First-principles data

Compound; Case; Functional; Result
HCHO adsorbed on the Ru(0001) surface; -; rev-vdW-DF2; "shortest C–Ru bond length between adsorbate and surface 2.13 Å; shortest O–Ru bond length between adsorbate and surface 2.13 Å; C–H bond length in the adsorbate 1.10 Å; C–O bond length in the adsorbate 1.41 Å"
CO adsorbed on bare RuAl(110); coverage 1.00 per nm², intact; vdW-DF2; shortest bond from adsorbate C to surface Ru 1.92 Å